Calculated properties

| Crystal | Symmetry | Theory | Remark | Highest Γ-point phonon frequency [cm^-1] |
|---|---|---|---|---|
| Ge4 Ir1 | P3121 | DFT (r2SCAN) | without LO-TO splitting | 255 |